With r2SCAN meta-GGA, we obtain for δ1-LiO₄PZn a mass per unit volume of 3.35 g/cc, an energy relative to competing phases of -21 meV/atom and an energy of cohesion of 4.86 eV per atom. With DFT (PBEsol), we obtain for CuO₆V₂ (space group #2) a magnetic moment of 0.00 μ_B/atom. With r2SCAN meta-GGA, we obtain for KNaNb₂O₆ (space group #6) an average volume per atom of 12.7 Å³/atom. Calculations on BeEr₆S₅ (space group #12) with r2SCAN meta-GGA yield an average volume per atom of 20.6 Å³/atom. Calculations on AsBeLi (space group #129) with r2SCAN with the gap of HSE06, with independent particles yield a largest principal refractive index at 1310 nm of 2.99. With r2SCAN meta-GGA, we obtain for a (130)-oriented surface of CS₂Sc₄ (space group #65) a γ_surf of 1.26 J/m^2. With r2SCAN+rVV10, we obtain for a (110)-oriented surface of CsSn₆Te₈ (space group #71) a γ_surf of 0.31 J/m^2. With HSE06 hybrid DFT, we obtain for AsGa₃O₇ (space group #160) a theoretical band gap of 4.67 eV.